Simulation summary

Compound & Case & Method & Remark & Result \\
\hline
reaction Ru(C2H5)Cp(CO)2* → RuCp(CO)2* + C2H5* on Ru(0001) precovered with 5.0 C2H5 per nm² & A = 1.59 nm² & RPBE//rev-vdW-DF2 & the layer rearranges into a higher form than its reference, and a lower one may exist; the search may have missed a lower arrangement of the layer; any barrier to entering the layer is left out & transition-state energy relative to the gas-phase reactant 3.28 eV \\
reaction SiH3CH3* → CH3* + SiH3* on Si-terminated IrSi(011) (axes b < a < c) precovered with 2.5 CH2CHCH2 per nm² & A = 1.57 nm² & RPBE//rev-vdW-DF2 & - & transition-state energy relative to the gas-phase reactant 2.89 eV; transition-state energy relative to that on the clean surface, both referenced to the gas phase 1.00 eV \\
reaction Ir(CH2CHCHCH2)(Cp)* → Ir(CH2CHCHCH2)* + (Cp)* on Ir(111) precovered with 5.6 NH per nm² & A = 1.61 nm² & rev-vdW-DF2 & this method missed its lab check on clean surfaces' barriers; the layer has a lower arrangement that the search missed; counts from the reactant's rearranged layer; the top may be too high, as its layer is in a higher form than the reactant's; the search may have missed a lower arrangement of the layer; DFT didn't follow the whole path & transition-state energy relative to the gas-phase reactant 1.43 eV \\
reaction AlH3(N(CH3)3)* → AlH3* + N(CH3)3* on Al-terminated θ-CuAl2(001) precovered with 3.3 (Cp) per nm² & A = 1.83 nm² & RPBE//rev-vdW-DF2 & the barrier may be far too high, as the path may not begin at the reactant's lowest pose; the saddle has no imaginary mode on a rigid slab; the surface itself rearranges; the layer rearranges into a higher form than its reference, and a lower one may exist; the search may have missed a lower arrangement of the layer; any barrier to entering the layer is left out & transition-state energy relative to the gas-phase reactant 1.58 eV \\
reaction Ni(CH2CHCH2)2* → Ni(CH2CHCH2)* + CH2CHCH2* on Ni-terminated δ-Ni2Si(100) (axes b < a < c) precovered with 4.8 I per nm² & A = 1.05 nm² & r2SCAN+rVV10//rev-vdW-DF2 & the same calculation in rev-vdW-DF2 missed its lab check on clean surfaces' barriers; the layer rearranges into a higher form than its reference, and a lower one may exist & transition-state energy relative to the gas-phase reactant -0.96 eV \\
the reaction Rh(acac)(CO)2* → Rh(CO)2* + acac* on Rh(111) precovered with 11.4 Al per nm² & 1.57 nm² cell, acac: acetylacetonate & r2SCAN+rVV10//rev-vdW-DF2 & the same calculation in rev-vdW-DF2 missed its lab check on clean surfaces' barriers; the layer has a lower arrangement that the search missed; the barrier may be far too high, as the path may not begin at the reactant's lowest pose; the surface itself rearranges; the layer rearranges into a higher form than its reference, and a lower one may exist; the search may have missed a lower arrangement of the layer; the slab's lower magnetic state isn't used & transition-state energy relative to the gas-phase reactant -4.17 eV \\
reaction Co(iPr-dad)2* → Co(CH3CH(CH3)NCHCNCH(CH3)CH3)(iPr-dad)* + H* on Si-terminated CoSi2(111) precovered with 6.1 H per nm² & 1.49 nm² cell, iPr-dad: 1,4-diisopropyl-1,4-diazabutadiene & RPBE//rev-vdW-DF2 & any barrier to entering the layer is left out & transition-state energy relative to the gas-phase reactant 1.79 eV \\
the reaction SiHCl3* → SiCl3* + H* on Si-terminated C54-TiSi2(111) precovered with 13.2 F per nm² & 1.36 nm² cell & rev-vdW-DF2 & this method missed its lab check on clean surfaces' barriers; the barrier may be too high, as the path starts above the reactants' lowest state; the surface itself rearranges; counts from the reactant's rearranged layer; the top may be too high, as its layer is in a higher form than the reactant's; the search may have missed a lower arrangement of the layer; may include a further rebuilding of the surface; the layer is metastable & transition-state energy relative to the gas-phase reactant 1.82 eV \\